Computed values

Crystal & System & Method & Remark & log10 of net reaction events per site per second at 150 °C, disregarding competing reactions & log10 of net reaction events per site per second at 250 °C, disregarding competing reactions & log10 of net reaction events per site per second at 350 °C, disregarding competing reactions & log10 of net reaction events per site per second at 450 °C, disregarding competing reactions \\
\hline
amorphous TiO$_2$ (4.1 OH/nm²) after O-H* + RuCpEt(CO)2 → O-Ru(C$_5$H$_5$)(CO)$_2$* + C$_2$H$_6$ & reaction Ru(C5H5)(CO)2* + H2 → RuH(CO)2* + CpH, at a gas pressure of 10 Pa, in a 1.46 nm² simulation cell & transition-state theory on ωB97M-V//r²SCAN+rVV10 & not checked against measurements; one patch of a glass that a learned potential made; with estimated vibrations & -28.7 & -22.5 & -18.3 & -15.3 \\